MnCdS₂ (No. 8) (under biaxial strain of -1% in the (100) plane) was studied in SCAN, where its electron effective mass equals 0.27 m₀.
HgSrF₄ (No. 63) was studied in r2SCAN meta-GGA, where its electron effective mass equals 0.54 m₀.